Simulation summary

| compound | symmetry | functional | V/N [A^3/atom] |
|---|---|---|---|
| SiC7 | P-43m, cubic | GFN1-xTB (tight binding) | 7 |